DFT results

Calculations on an isolated TiO2(100) slab of 8 cation layers cleaved from bulk anatase (I41/amd) (2 by 1 cell, top and bottom faces each with 4 × (O removed, NH put in its place) per 72 Å² cell) with one-shot HSE06 on r2SCAN+rVV10 orbitals and geometries (remark: not checked against measurements; these methods wrongly put other TiO2 phases below rutile) yield an energy relative to the bulk rutile (P42/mnm) phase and free NH3 and H2O at 0 K of 324.8 meV per cation and a total energy of the uncleaved crystal relative to that of bulk rutile (space group P42/mnm) of -90.5 meV per cation.